Q: What does r2SCAN meta-GGA give for Sc2Co2Zn15 in R-3m?
A: The 3d-projected electron count per Sc site in the occupied bands is 2.3, the Sc 3d-band center vs. EF (occupied states) is -1.56 eV, the 3d-projected electron count per Co site in the occupied bands is 8.0, the Co 3d-band center vs. EF (occupied states) is -2.03 eV, the 3d-projected electron count per Zn site in the occupied bands is 10 and the Zn 3d-band center vs. EF (occupied states) is -7.79 eV.

Q: What does r2SCAN meta-GGA give for MgHfAgAu in F-43m, No. 216?
A: The 5d-projected electron count per Hf site in the occupied bands is 3.4, the Hf 5d-band center vs. EF (occupied states) is -2.36 eV, the 4d-projected electron count per Ag site in the occupied bands is 9.7, the Ag 4d-band center vs. EF (occupied states) is -5.49 eV, the 5d-projected electron count per Au site in the occupied bands is 9.6 and the Au 5d-band center vs. EF (occupied states) is -5.31 eV.

Task: estimate the r2SCAN+rVV10 result for C17H13ClN2O in P-1, No. 2.
Answer: 2p-projected electron count per N site in the occupied bands 3.4, occupied N 2p band centre relative to the VBM -5.38 eV, 3p-projected electron count per Cl site in the occupied bands 5.1 and occupied Cl 3p band centre relative to the VBM -3.93 eV

Q: What does r2SCAN meta-GGA give for Y2GaSi2 in C2/m?
A: The 4d-projected electron count per Y site in the occupied bands is 2.2, the Y 4d-band center vs. EF (occupied states) is -2.30 eV, the 4s-projected electron count per Ga site in the occupied bands is 1.0, the Ga 4s-band center vs. EF (occupied states) is -7.92 eV, the 4p-projected electron count per Ga site in the occupied bands is 2.4 and the Ga 4p-band center vs. EF (occupied states) is -3.70 eV.

Q: What does r2SCAN meta-GGA give for TiMnRhSi in F-43m, No. 216?
A: The 3p-projected electron count per Si site in the occupied bands is 3.0 and the occupied Si 3p band centre relative to the VBM is -4.50 eV.

Q: What does r2SCAN meta-GGA give for LaNi4In in Cmmm, No. 65?
A: The 5s-projected electron count per In site in the occupied bands is 1.2, the In 5s-band center vs. EF (occupied states) is -6.57 eV, the 5p-projected electron count per In site in the occupied bands is 2.4 and the In 5p-band center vs. EF (occupied states) is -3.22 eV.

Q: What does r2SCAN meta-GGA give for Y2PtCu3Al4 in P-4m2?
A: The 3p-projected electron count per Al site in the occupied bands is 2.5 and the Al 3p-band center vs. EF (occupied states) is -2.94 eV.

Q: What does r2SCAN meta-GGA give for LaNiIrAl5 in Imm2?
A: The 5d-projected electron count per La site in the occupied bands is 2.1, the La 5d-band center vs. EF (occupied states) is -2.35 eV, the 4f-projected electron count per La site in the occupied bands is 0.2, the La 4f-band center vs. EF (occupied states) is -1.51 eV, the 3d-projected electron count per Ni site in the occupied bands is 8.9 and the Ni 3d-band center vs. EF (occupied states) is -2.33 eV.

Q: What does r2SCAN+U give for Mn2Ti3Sb(PO4)6 in R3, No. 146?
A: The 5p-projected electron count per Sb site in the occupied bands is 1.3, the occupied Sb 5p band centre relative to the VBM is -6.39 eV, the 3p-projected electron count per P site in the occupied bands is 1.0, the occupied P 3p band centre relative to the VBM is -7.27 eV, the 2p-projected electron count per O site in the occupied bands is 5.0 and the occupied O 2p band centre relative to the VBM is -5.06 eV.

Task: estimate the r2SCAN+rVV10 result for CsRb2HfBr8 in P2/m, No. 10.
Answer: 5p-projected electron count per Cs site in the occupied bands 6.0, Cs 5p-band center vs. EF (occupied states) -7.85 eV, 4p-projected electron count per Rb site in the occupied bands 6.0, Rb 4p-band center vs. EF (occupied states) -10.22 eV, 5d-projected electron count per Hf site in the occupied bands 2.5 and 4p-projected electron count per Br site in the occupied bands 5.4

Task: estimate the r2SCAN meta-GGA result for BaY2Ni4Ga2 in C2/m, No. 12.
Answer: 5p-projected electron count per Ba site in the occupied bands 5.9, Ba 5p-band center vs. EF (occupied states) -13.55 eV, 4d-projected electron count per Y site in the occupied bands 2.1, Y 4d-band center vs. EF (occupied states) -2.11 eV, 3d-projected electron count per Ni site in the occupied bands 8.9 and Ni 3d-band center vs. EF (occupied states) -1.83 eV

Q: What does r2SCAN meta-GGA give for W4SiB in P4/mcc, No. 124?
A: The 5d-projected electron count per W site in the occupied bands is 5.0, the W 5d-band center vs. EF (occupied states) is -3.43 eV, the 3p-projected electron count per Si site in the occupied bands is 2.8, the Si 3p-band center vs. EF (occupied states) is -5.61 eV, the 2p-projected electron count per B site in the occupied bands is 2.6 and the B 2p-band center vs. EF (occupied states) is -4.88 eV.